Calculated properties

gas-phase dissociative ionization e⁻ + TeMe(NiPr2) → TeMe⁺ + NiPr2 + 2 e⁻; PBE0-D3(BJ)//ωB97X-D3(BJ) (remark: not checked against measurements); thermochemical threshold energy at 0 K 9.96 eV
the gas-phase dissociative electron attachment e⁻ + MoCl4(NCMe) → MoCl3(NCMe)⁻ (rearranged) + Cl, NCMe: acetonitrile; ωB97M-V//ωB97X-D3(BJ) (remark: not checked against measurements); thermochemical threshold energy at 0 K 0.85 eV
gas-phase dissociative electron attachment e⁻ + PdCl2(cod) → PdCl(cod)⁻ (rearranged) + Cl, cod: 1,5-cyclooctadiene; B2GP-PLYP-D3(BJ)//ωB97X-D3(BJ) (remark: not checked against measurements); thermochemical threshold energy at 0 K 0.88 eV
gas-phase ion-pair formation e⁻ + GeHEt3 → GeHEt2⁻ + C2H5⁺ + e⁻; CCSD(T)//ωB97X-D3(BJ) (remark: not checked against measurements); thermochemical threshold energy at 0 K 10.01 eV
gas-phase dissociative electron attachment e⁻ + Si(OMe)3(dmae) → Si(OMe)3 + dmae⁻, dmae: 2-dimethylaminoethoxo; ωB97M-V//ωB97X-D3(BJ) (remark: not checked against measurements); thermochemical threshold energy at 0 K 3.68 eV
gas-phase dissociative electron attachment e⁻ + P(SiMe3)Cl2 → PCl2⁻ + SiMe3; r2SCAN-D4//ωB97X-D3(BJ) (remark: not checked against measurements); thermochemical threshold energy at 0 K 1.25 eV
the gas-phase dissociative electron attachment e⁻ + Ta(NtBu)(OH) → Ta(OH)⁻ + NtBu; CCSD(T)//ωB97X-D3(BJ) (remark: not checked against measurements); thermochemical threshold energy at 0 K 5.76 eV
the gas-phase dissociative electron attachment e⁻ + Ni(MeCp)H → Ni(MeCp)⁻ + H; CCSD(T)//ωB97X-D3(BJ) (remark: not checked against measurements; a ground state's spin is unsure); thermochemical threshold energy at 0 K 2.09 eV
gas-phase dissociative ionization e⁻ + Ge(hmds)2 → Ge(hmds) + hmds⁺ (rearranged) + 2 e⁻, hmds: bis(trimethylsilyl)amido; B2GP-PLYP-D3(BJ)//ωB97X-D3(BJ) (remark: not checked against measurements); thermochemical threshold energy at 0 K 9.25 eV
fragmentation of an isolated Cr(CO)$_{5}$(NH$_{3}$) molecule into Cr(CO)$_{5}$⁻ and NH$_{3}$ upon electron attachment; PBE0-D3(BJ)//ωB97X-D3(BJ) (remark: not checked against measurements); thermochemical threshold energy at 0 K -0.99 eV
gas-phase dissociative ionization e⁻ + PGMEA → CH3OCH2C(CH3)OC(O)CH3⁺ + H + 2 e⁻, parent molecule: 1-methoxy-2-propyl acetate; CCSD(T)//ωB97X-D3(BJ); thermochemical threshold energy at 0 K 10.41 eV
electron-impact ion-pair formation from gas-phase Co(CF$_{3}$)(CO)$_{4}$ yielding Co(CO)$_{4}$⁺ and CF$_{3}$⁻; ωB97M-V//ωB97X-D3(BJ) (remark: not checked against measurements; far from the other functionals; a ground state's spin is unsure); thermochemical threshold energy at 0 K 7.38 eV
the gas-phase dissociative ionization e⁻ + Cu(nacnac)(PF3) → Cu(nacnac)⁺ + PF3 + 2 e⁻, nacnac: N,N'-dimethyl-2,4-pentanediiminato; ωB97M-V//ωB97X-D3(BJ) (remark: not checked against measurements); thermochemical threshold energy at 0 K 7.83 eV
gas-phase dissociative ionization e⁻ + MgCpCl → MgCp⁺ + Cl + 2 e⁻; ωB97M-V//ωB97X-D3(BJ) (remark: not checked against measurements); thermochemical threshold energy at 0 K 11.42 eV
gas-phase dissociative ionization e⁻ + V(NtBu)F3 → VF3 + NtBu⁺ (rearranged) + 2 e⁻; B2GP-PLYP-D3(BJ)//ωB97X-D3(BJ) (remark: not checked against measurements; the double hybrid and the other functionals disagree); thermochemical threshold energy at 0 K 10.74 eV
the gas-phase dissociative ionization e⁻ + YH(NEtMe)2 → YH(NEtMe)⁺ (rearranged) + NEtMe + 2 e⁻; r2SCAN-D4//ωB97X-D3(BJ) (remark: not checked against measurements); thermochemical threshold energy at 0 K 8.80 eV
electron-impact ion-pair formation from gas-phase Ru(PF$_{3}$)$_{5}$ yielding Ru(PF$_{3}$)$_{4}$⁺ and PF$_{3}$⁻; ωB97M-V//ωB97X-D3(BJ) (remark: not checked against measurements; the double hybrid and the other functionals disagree); thermochemical threshold energy at 0 K 9.59 eV
gas-phase ion-pair formation e⁻ + TiF(NMe2) → TiF⁻ + NMe2⁺ (rearranged) + e⁻; r2SCAN-D4//ωB97X-D3(BJ) (remark: not checked against measurements); thermochemical threshold energy at 0 K 8.75 eV
gas-phase EI fragmentation pathway GaCl$_{2}$(NiPr$_{2}$) + e⁻ → [GaCl$_{2}$]⁺ + NiPr$_{2}$ + 2e⁻; B2GP-PLYP-D3(BJ)//ωB97X-D3(BJ) (remark: not checked against measurements); thermochemical threshold energy at 0 K 11.37 eV
e⁻ + PdF(acetylacetonate) → PdF + rearranged acetylacetonate⁺ + 2 e⁻ in the gas phase, acac: acetylacetonato; ωB97M-V//ωB97X-D3(BJ) (remark: not checked against measurements); thermochemical threshold energy at 0 K 10.85 eV
gas-phase dissociative electron attachment e⁻ + IrCp(PH3) → IrCp⁻ + PH3; CCSD(T)//ωB97X-D3(BJ) (remark: not checked against measurements); thermochemical threshold energy at 0 K 1.15 eV
electron-impact ion-pair formation from gas-phase Co(CO)$_{2}$(NO)(OH$_{2}$) yielding Co(CO)$_{2}$(OH$_{2}$)⁺ and NO⁻; CCSD(T)//ωB97X-D3(BJ) (remark: not checked against measurements; some of this molecule's thresholds have a large triples correction); thermochemical threshold energy at 0 K 8.24 eV
gas-phase dissociative electron attachment e⁻ + V(NtBu)Br3 → V(NtBu)Br2 + Br⁻; PBE0-D3(BJ)//ωB97X-D3(BJ) (remark: not checked against measurements; the double hybrid and the other functionals disagree); thermochemical threshold energy at 0 K -0.43 eV
gas-phase ion-pair formation e⁻ + HfCl2(NMe2) → HfCl2⁻ + NMe2⁺ (rearranged) + e⁻; B2GP-PLYP-D3(BJ)//ωB97X-D3(BJ) (remark: not checked against measurements); thermochemical threshold energy at 0 K 8.59 eV